compound & case & functional & remark & result \\
\hline
Si-Si bond cleavage in SiF3-SiH(SiH3)2 (a cluster model of silicon) by OH⁻ in aqueous solution & 3 further explicit waters, etchant at 1 mol/L, associative path & LC-ωPBE-D3(BJ)/SMD//B3LYP-D4 & this method missed its lab check; in ωB97M-V/SMD it lies below a neighboring minimum, so is no barrier from that side & ΔG(TS3, H transfer) vs. separated reactants at 25 °C -12.3 kJ mol⁻¹; fourth transition-state free energy with respect to infinitely separated reactants (hydrogen transfer, 25 °C) -6.1 kJ mol⁻¹ \\
aqueous-phase hydrolysis of the Si-O linkage by H3O⁺ in the SiF3-OSiH3 cluster representing SiO2 & 2 further explicit waters, etchant at 1 mol/L, associative path & r2SCAN-D4/SMD//B3LYP-D4 & this method missed its lab check; in ωB97M-V/SMD it lies below a neighboring minimum, so is no barrier from that side; probably too high, as the hydronium must stay beside the bond & free energy at 25 °C of the third activated complex (cleavage of the Si-O bond) with the separated reactants taken as zero 62.1 kJ mol⁻¹ \\
the aqueous cleavage of the Si-O bond of Si(OH)3-OAs(OH)2 (a cluster model of arsenic-doped oxide) by H2F3⁻ & 3 further explicit waters, etchant at 1 mol/L, associative path & ωB97M-V/C-PCM//B3LYP-D4 & this method missed its lab check; in ωB97M-V/SMD it lies below a neighboring minimum, so is no barrier from that side & TS3 free energy vs. free reactants (H transfer with Si-O bond rupture, 25 °C) 16.0 kJ mol⁻¹ \\
HF2⁻ attack on a GaF2(H2O)-NHGa(OH)2(H2O) cluster representing GaN with Ga–N bond rupture in aqueous medium & 3 further explicit waters, etchant at 1 mol/L, a path on which the metal first binds the new group & LC-ωPBE-D3(BJ)/SMD//B3LYP-D4 & this method missed its lab check; no saddle was found, so a constrained structure stands in for it; includes the metal's uptake of water; the metal may hold too few waters; forms with a further bridge, which can be much lower, were left out & free energy at 25 °C of the third activated complex (cleavage of the Ga-N bond) with the separated reactants taken as zero 35.8 kJ mol⁻¹ \\
aqueous SiH2(GeH3)-GeH3 + F⁻ reaction (Si–Ge cleavage, SiGe cluster model) & 2 further explicit waters, etchant at 1 mol/L, associative path & r2SCAN-D4/SMD//B3LYP-D4 & this method missed its lab check; no saddle was found, so a constrained structure stands in for it; a structure keeps a stray imaginary mode & relative Gibbs energy of the third transition state (Si-O bond formation, 25 °C, separated reactants = 0) 60.3 kJ mol⁻¹ \\
Si–N bond cleavage in SiF3-N(SiH3)2 (silicon nitride cluster model) via acid hydrolysis with aqueous H3O⁺ & 2 further explicit waters, etchant at 1 mol/L, associative path & ωB97M-V/C-PCM//B3LYP-D4 & this method missed its lab check; in ωB97M-V/SMD it lies below a neighboring minimum, so is no barrier from that side & ΔG(TS3, H transfer) vs. separated reactants at 25 °C 41.2 kJ mol⁻¹ \\
aqueous-phase hydrolysis of the Si-Ge linkage by water in the Si(GeH3)(OH)2-GeH3 cluster representing SiGe & 4 further explicit waters, in pure water, associative path & r2SCAN-D4/SMD//B3LYP-D4 & this method missed its lab check; in ωB97M-V/SMD it lies below a neighboring minimum, so is no barrier from that side & ΔG(TS3, H transfer) vs. separated reactants at 25 °C 27.7 kJ mol⁻¹ \\
aqueous Si-N scission with HF as the etching species (SiF3-NHBH2 cluster for SiBN) & 3 further explicit waters, etchant at 1 mol/L, associative path & r2SCAN-D4/SMD//B3LYP-D4 & this method missed its lab check; in ωB97M-V/SMD it lies below a neighboring minimum, so is no barrier from that side & free energy at 25 °C of the third activated complex (cleavage of the Si-N bond) with the separated reactants taken as zero 17.5 kJ mol⁻¹ \\
reaction Sn(OH)3-OSn(OH)3 + HO2⁻ (aq, Sn-O cleavage, anion O-O bond kept, SnO2 cluster model) & 3 further explicit waters, etchant at 1 mol/L, a path on which the metal first binds the new group & ωB97M-V/SMD//B3LYP-D4 & this method missed its lab check; no saddle was found, so a constrained structure stands in for it; includes the metal's uptake of water; the metal may hold too few waters; forms with a further bridge, which can be much lower, were left out & free energy at 25 °C of the third activated complex (cleavage of the Sn-O bond) with the separated reactants taken as zero -103.2 kJ mol⁻¹ \\
aqueous cleavage of the Si-N bond of Si(SiH3)2(NH2)-NHSiH3 (a cluster model of silicon-rich nitride) by F⁻ & 3 further explicit waters, etchant at 1 mol/L, associative path & ωB97M-V/SMD//B3LYP-D4 & this method missed its lab check; no saddle was found, so a constrained structure stands in for it & free energy at 25 °C of the third activated complex (cleavage of the Si-N bond) with the separated reactants taken as zero 77.9 kJ mol⁻¹ \\
aqueous Si–Si bond cleavage in Si(SiH3)3-SiH3 (a cluster model of silicon) by H2O with the assistance of NH3 & 3 further explicit waters, etchant at 1 mol/L, associative path & r2SCAN-D4/SMD//B3LYP-D4 & this method missed its lab check; in ωB97M-V/SMD it lies below a neighboring minimum, so is no barrier from that side & ΔG(TS3, H transfer) vs. separated reactants at 25 °C 82.1 kJ mol⁻¹ \\
aqueous Al-P scission with HBr as the etching species (Al(OH)2(H2O)-PH2 cluster for AlP) & 3 further explicit waters, etchant at 1 mol/L, its parts already together, a path on which the metal first binds the new group & ωB97M-V/C-PCM//B3LYP-D4 & this method missed its lab check; in ωB97M-V/SMD it lies below a neighboring minimum, so is no barrier from that side; includes the metal's uptake of water; the metal may hold too few waters & free energy at 25 °C of the third activated complex (cleavage of the Al-P bond) with the separated reactants taken as zero -74.3 kJ mol⁻¹ \\